First-principles data

bare Ru(0001), surface Ru atom (bonded to 9 Ru, and to C of the adsorbate; level with the adsorbate-free surface's top heavy atom; one of 3 alike) beside reacted HfCp2Me2 (split into C11H13Hf (on Ru) and CH3 (on Ru)), coverage 0.99 per nm² by r2SCAN+rVV10 (remark: other products may be lower) -> smallest bonded Ru–Ru distance 2.57 Å, longest Ru-Ru bond distance 2.75 Å, substrate–adsorbate bond distance d(Ru–C) 2.32 Å